the reaction Ru(acac)* + O* → Ru(CH3C(O)CHC(CH2)O)* + OH* on Ru(0001), acac: acetylacetonate by harmonic transition-state theory on optB88-vdW//rev-vdW-DF2 (remark: the same calculation in rev-vdW-DF2 missed its lab check on barriers) => log10 of the forward rate constant in s⁻¹ at 200 °C, per site at unit coverages -1.3, log10 of the forward rate constant in s⁻¹ at 300 °C, per site at unit coverages 1.0, log10 of the forward rate constant in s⁻¹ at 400 °C, per site at unit coverages 2.7, log10 of the reverse rate constant in s⁻¹ at 300 °C, per site at unit coverages 2.5
loss of one H atom from adsorbed CH2CH2OH to the Ir(111) surface, leaving CHCH2OH* and H* by r2SCAN+rVV10//rev-vdW-DF2 (remark: not checked against measurements) => reaction energy for separately adsorbed reactants and products -0.18 eV
bare Al(110) following chlorine adsorption, 17.8 × 10¹⁴ cm⁻² Cl added, reaction HCl(g) → Cl(surface) + 1/2 H2(g), 0.90 nm² supercell by RPBE//r2SCAN+rVV10 (remark: r2SCAN+rVV10 missed its lab check; a rebuilt layer, which a real surface needn't reach) => mean differential reaction energy over the range from zero to this coverage -0.95 eV
the gas-phase dissociation SbH2(OEt) → SbH(OEt) + H by CCSD(T)//ωB97X-D3(BJ) (remark: not checked against measurements) => bond cleavage energy at 0 K 2.76 eV
neutral C atom interacting with a neutral Rb atom in vacuum, lowest state identified, negative values mean the rubidium end is negative by scalar-relativistic r2SCAN => μ(R = 1.5 Å) 5.78 D, μ(R = 1.6 Å) 5.97 D, μ(R = 1.8 Å) 6.39 D, μ(R = 2 Å) 5.74 D, μ(R = 2.2 Å) 7.00 D
pre-reactive complex for the protonolysis reaction Al(CH3)2Cl + HCl → Al(CH3)Cl2 + CH4 in the gas phase, total electron spin 0 by ωB97X-D3(BJ) => r(H–C) for the bond made in the reaction 3.90 Å, Mayer bond order of the H–C bond formed in the reaction 0.00
Ta (Im-3m), substitutional Cd (Cd_Ta) by RPBE (remark: the same calculation in PBEsol missed its lab check) => elastic dipole P, with Pij = P δij (positive for expansion of the host) 2.6 eV
gas-phase reaction Ti(NMe2)3(NEt2) → TiH(NMe2)3 + EtN=CHMe by CCSD(T)//PBE0-D3(BJ) (remark: not checked against measurements) => ΔH^‡(298 K), single step 176.7 kJ mol⁻¹
single Rh adatom on a pseudomorphic Cu monolayer on Rh(111) by DFT (PBEsol) (remark: the added element's arrangement is assumed) => d(ad–Cu), shortest, most stable site 2.36 Å, height h at the preferred adsorption site, above the top atom of the clean surface 1.62 Å, Bader charge at the preferred adsorption site -0.21 e, abs(μ_spin) on the adatom (Hirshfeld, lowest site) 0.25 μ_B, hcp versus fcc hollow energy difference, hcp minus fcc 0.101 eV
gas-phase dissociative electron attachment e⁻ + nPrOH → C2H5 + CH2OH⁻, parent molecule: 1-propanol by B2GP-PLYP-D3(BJ)//ωB97X-D3(BJ) (remark: not checked against measurements) => minimum energy thermochemically required for the reaction at 0 K 3.84 eV
sphalerite-type AlN with Dy occupying 4.17% of the cation sublattice, σ = 0, single SQS configuration, Al46Dy2N48 by r2SCAN+rVV10 (remark: the same calculation in HSE06 missed its lab check; 4f levels left out) => calculated band gap Eg (counting any defect levels) 3.67 eV
amorphous In-Ga-Zn oxide (In:Ga:Zn = 5:1:6), Zn atom (bonded to 4 O at 1.91 to 2.02 Å), defect-free, quenched sample 2 by LAK on r2SCAN geometries (remark: such values missed their lab check; a learned potential made the glass) => ⁶⁷Zn NMR quadrupolar coupling parameter C_Q 23.5 MHz